formula	symmetry	theory	result
HgThF6	P21/m	DFT (PBEsol)	computed band gap 3.30 eV
Ga2Zn3K4Sb3	P-6m2	r2SCAN+rVV10	volume 30.2 Å³/atom